Computed values

[transition-state theory on RPBE//r2SCAN+rVV10] non-crystalline Si3N4 with surface concentrations [NH2] = 4.3 nm⁻² and [NH] = 4.3 nm⁻², etch step (*N)SiF3 + HF(g) + NH3(g) → *NH + NH3(g) + SiF4(g) (HF breaking the last Si-N back bond, with NH3 as the proton's relay; once the site has reacted with 2 HF), at the Si that starts bonded to F at 1.57, F at 1.58, F at 1.59 and N at 1.68 Å, whose 1.68 Å bond breaks, 1.16 nm² cell (remark: r2SCAN+rVV10 missed its lab check on barriers; a higher saddle may lie on the way; a lower path may exist; its edge-sharing tetrahedra may be unusually reactive; one patch of a glass that a learned potential made; one site of one small amorphous model; the reference surface relaxed to a lower form; the surface is metastable, as it has a lower form): log10 of the rate constant of crossing the barrier in s⁻¹ (from the adsorbed state, 25 °C) = -36.2, log10 of the rate constant of crossing the barrier in s⁻¹ (from the adsorbed state, 250 °C) = -15.6, log10 of the rate constant of crossing the barrier in s⁻¹ (from the adsorbed state, 600 °C) = -4.6
[transition-state theory on r2SCAN+rVV10] α-cristobalite SiO2(101) surface with 4.9 single silanol groups/nm², reaction O-GaMe2* + MeNH2 → O-GaMe(NHMe)* + CH4 (co-reactant's ligand exchange; following O-H* + GaMe3 → O-GaMe2* + CH4; the grafted Ga is bonded to one O and one OH of the surface), 1.63 nm² cell (remark: this method missed its lab check on barriers): log10 of the rate constant of crossing the barrier in s⁻¹ (from the adsorbed state, 100 °C) = -3.8, log10 of the rate constant of crossing the barrier in s⁻¹ (from the adsorbed state, 200 °C) = -0.4, log10 of the rate constant of crossing the barrier in s⁻¹ (from the adsorbed state, 300 °C) = 1.8, log10 of the rate constant of crossing the barrier in s⁻¹ (from the adsorbed state, 400 °C) = 3.3